Computed values

We ran r2SCAN meta-GGA on LaCo2PN [Cmcm, no. 63] and found that its nearest neighbours (Co–N) is 1.94 Å, its nearest neighbours (Co–P) is 2.32 Å and its nearest neighbours (La–N) is 2.55 Å.
When CuAsTe [Pnma, no. 62] is calculated with r2SCAN meta-GGA, the nearest neighbours (Cu–As) is 2.35 Å and the nearest neighbours (Cu–Te) is 2.54 Å.
We ran r2SCAN meta-GGA on LiVTe3O12 [P2, no. 3] and found that its nearest neighbours (V–O) is 1.86 Å, its nearest neighbours (Te–O) is 1.90 Å and its nearest neighbours (Li–O) is 1.99 Å.
We ran r2SCAN meta-GGA on AgInGa2 [P21/m, no. 11] and found that its nearest neighbours (Ga–Ga) is 2.62 Å and its nearest neighbours (Ag–In) is 2.67 Å.